We ran GGA-PBEsol on the (110) surface of Ba2CaSeO6 (Fm-3m) (5.8 Å film) and found that its E_surf is 1.16 J m-2. When a bromine atom occupying an oxygen lattice site (Br_O) (next to 1 Nb) in tetragonal perovskite potassium niobate (1 of 18 replaced) is calculated with GGA-PBEsol, the unit-cell edge length a is 3.952 angstrom, the cell length c is 4.379 angstrom, the average distance from the impurity site to its closest neighbour is 2.643 angstrom and the relative change in volume per atom is 6.741 %. When intermetallic Nb3Cu2 (I4/mmm, No. 139) is calculated with HSE, the electronic density of states near the Fermi level (within about 0.4 eV) is 0.408 states/eV per atom. We ran GGA-PBEsol on intermetallic PdMnNi3 (Imm2, No. 44) and found that its unit-cell edge length a is 2.621 angstrom, its b-axis lattice constant is 3.448 angstrom, its cell length c is 12.98 angstrom, its calculated density is 9.550 g/cm3, its average nearest-neighbor distance ⟨d_NN⟩ is 2.494 angstrom and its average distance from Pd to its 12 nearest neighbors is 2.589 angstrom. We ran HSE06+D3(BJ) on V3S2 (vanadium sulfide) (I4/mmm, No. 139) (remark: doubtful: it includes the strain energy of another functional's geometry) and found that its E_f is -0.90 eV atom⁻¹. We ran SOGGA on La substituting for Sr in SrCa2Ga2 (I4/mmm) (1 in 5) (remark: doubtful: it includes the strain energy of another functional's geometry) and found that its substitutional energy is -0.02 eV. When a neutral Ti-on-In antisite in ZrTiPdIn (P4mm) (32-atom cell) is calculated with r²SCAN, the electronic density of states near the Fermi level (within about 0.4 eV) is 1.035 states/eV per atom. When intermetallic Pt3Pd2 (I4/mmm, No. 139) is calculated with r²SCAN, the volume is 15.1 Å3/atom. When a neutral missing molybdenum atom (v_Mo) in intermetallic NbW5Mo2 (C2/m, No. 12) (24-atom supercell) is calculated with r²SCAN, the electronic density of states near the Fermi level (within about 0.4 eV) is 0.546 states/eV per atom. We ran HSE on intermetallic MnCo2Al3 (P4/mmm, No. 123) and found that its electronic density of states near the Fermi level (within about 0.2 eV) is 0.311 states/eV per atom, its spin polarization around the Fermi energy is -0.56 % and its largest on-site spin moment is 3.321 μ_B. When P substituting for O in Ba2PtInO6 (Fm-3m) (1 in 24) is calculated with DFT-LDA, the electronic density of states near the Fermi level (within about 0.4 eV) is 0.518 states/eV per atom. We ran HSEsol on a thin (100)-oriented layer of CsAgBr2 (cesium silver bromide) (approx. thickness 10 Å, Au instead of the outermost Ag) and found that its conduction band minimum below the vacuum level is 2.95 eV. We ran vdW-DF2 on a lead atom occupying an aluminum lattice site (Pb_Al) (site 2 of 2) in intermetallic MgZr12Al3 (P4/mmm, No. 123) (1 of 6 replaced) and found that its electronic density of states near the Fermi level (within about 0.4 eV) is 0.982 states/eV per atom. We ran r²SCAN on a neutral V vacancy in Mg3VO4 (Pm-3m) (32-atom cell) and found that its avg. 1NN radial relaxation around the defect (+ outward, − inward) is 0.138 angstrom and its largest atomic shift in the host crystal is 0.141 angstrom. When a platinum atom occupying a palladium lattice site (Pt_Pd) (12-fold site) in La3Pd5Si (lanthanum palladium silicide) (C2/m, No. 12) (1 of 20 replaced) is calculated with r2SCAN+SOC, the electronic density of states near the Fermi level (within about 0.4 eV) is 0.484 states/eV per atom. When the (10-10) surface of Ta2RuN3 (tantalum ruthenium nitride) (P-62m, No. 189) (8.9 Å thick film) is calculated with r2SCAN+SOC, the work function is 4.76 eV. Experiment gives YCuO2 (phase not stated) an optical gap of 3.5 eV. When 3R-YCuO2 is calculated with DD-RSH-CAM, the calculated max. energy gap near E_F is 5.001 eV and the calculated energy of the lowest unoccupied state relative to the highest occupied state is 5.001 eV. When a neutral missing ruthenium atom (v_Ru) (next to 2 Nb and 6 Ti) in intermetallic Ti3Ta2NbRu6 (P4mm, No. 99) (24-atom cell, μ_i = μ_i(pure element)) is calculated with AM05 (remark: doubtful: it includes the strain energy of another functional's geometry), the defect formation enthalpy ΔH_f is 2.01 eV. When the (1 0 1) surface of BaCo6As4 (barium cobalt arsenide) (I4/mmm, No. 139) (7.4 Å thick film) is calculated with PBEsol+DMFT, the largest lasting magnetic moment of any d shell in the paramagnetic regime is 0.884 μ_B, the max. instantaneous d moment is 1.515 μ_B and the quasiparticle mass renormalisation is 2.260. We ran r²SCAN on Zr6Si2O15F (P1, No. 1) (middle one of the dopant pairs) and found that its total spin magnetic moment of the cell is 0.000 μ_B, its largest on-site spin moment is 0.426 μ_B and its E_int of the pair (< 0 for attraction) is -0.126 eV. When Ge substituting for In (site 2 of 2) in IrIn8O8 (I4/mmm) (1 in 16) is calculated with r²SCAN, the electronic density of states near the Fermi level (within about 0.4 eV) is 0.224 states/eV per atom, the spin polarization around the Fermi energy is -11.77 %, the total spin magnetic moment of the cell is 0.982 μ_B and the largest on-site spin moment is 0.044 μ_B. When a neutral missing gadolinium atom (v_Gd) (site 1 of 4) in Gd2Ge2O7 (gadolinium pyrogermanate) (P1, No. 1) (44-atom supercell) is calculated with GGA-PBEsol, the avg. 1NN radial relaxation around the defect (+ outward, − inward) is 0.157 angstrom and the largest atomic shift in the host crystal is 0.574 angstrom. We ran r²SCAN on an aluminum atom occupying a nickel lattice site (Al_Ni) in Ni3In2Se2 (nickel indium selenide) (R-3m, No. 166) (1 of 12 replaced) and found that its substitutional energy is 0.13 eV. When a neutral missing oxygen atom (v_O) (5-fold site) in Mg6GaO8 (magnesium gallium oxide) (Fm-3m, No. 225) (30-atom cell, μ_i = μ_i(pure element)) is calculated with MACE-MPA-0 (machine-learned potential), the defect formation enthalpy ΔH_f is 1.80 eV.